[SevenNet-0 (machine-learned potential)] ZnYP (space group P-6m2) (remark: without LO-TO splitting): maximum zone-center phonon frequency (no LO-TO splitting) = 311 cm⁻¹
[rSCAN] Sn2TlKBr6 (space group R3): calculated direct band gap = 2.659 eV
[r2SCAN meta-GGA] VRbF6 (space group R-3m): lowest zone-center optical phonon frequency (negative if imaginary) = -34.93 cm⁻¹
[DFT (PBEsol)] Cu2AgSr (space group R-3m): atomic volume = 21.1 Å^3/atom
[r2SCAN-L] B2 RuAl (space group Pm-3m), +1% biaxial strain in the (110) plane, other dimensions held: average DOS within approximately ±0.2 eV of the Fermi level = 0.836 states/eV per atom, Fermi-surface average of v_F = 5.305 10⁵ m/s, ΔE vs. the undeformed cell = 3.792 meV atom⁻¹, ⟨σ_∥⟩ (tension positive) = 4.727 GPa
[HSEsol] HgMgNa2F6 (space group R3): calculated E_g = 4.92 eV
[optPBE-vdW] tetrataenite (FeNi), uniaxial strain ε = -3% along [100] (remark: doubtful): ΔE vs. the undeformed cell = 10.19 meV atom⁻¹
[HISS] AlCu2Rh (space group P4mm): calculated E_g = 0.00 eV
[HSE06 hybrid DFT] AgCa4 (space group I4/m): atomic volume = 36.8 Å^3/atom
[HISS] Ge5S2Se3 (space group R-3m): atomic volume = 21.1 Å^3/atom
[r2SCAN+D3(BJ)-ATM] ZnMgSSe (space group Cc): calculated E_g = 2.92 eV
[r2SCAN+rVV10] TaFeBa2O6 (space group Fm-3m) (remark: not the ground state): calculated E_g = 1.16 eV